Calculations on NH3 on NH-precovered Ru(10-15) (8.9 NH/nm²) (1.35 nm² cell) with rev-vdW-DF2 yield a minimum adsorbate–surface N–Ru distance of 2.20 Å and a d_max(N-H) within the adsorbate of 1.03 Å.